## CuLaS2 (P63/mmc)
HSE06 results
calculated smallest direct gap: 3.549 eV
median photon energy of the optical transitions: 6.909 eV

## BiNaSTe (R3m)
WC results
remark: doubtful
mh* (harmonic average over directions): 0.626 m0

## NiRu3 (Pmm2), +1.5% biaxial strain in the (001) plane, other dimensions held
CHGNet 0.3.0 (machine-learned potential) results
energy difference ΔE with respect to the unstrained lattice: 9.992 meV per atom
mean in-plane normal stress in the tension-positive convention: 7.988 GPa

## silicon disulfide (P42/nmc), on the lattice of GeS2
MACE-MPA-0+D3(BJ) (machine-learned potential) results
remark: doubtful: a control may not isolate what it is meant to, or may not be quite as described
B0: 18 GPa